Computed values

[DFT (r2SCAN)] Cu2RuO4 (P-3m1): density = 6.65 g/cm³, energy above competing phases = 243 meV/atom, cohesive energy = 4.34 eV/atom, states at Fermi level = 0.54 per eV per atom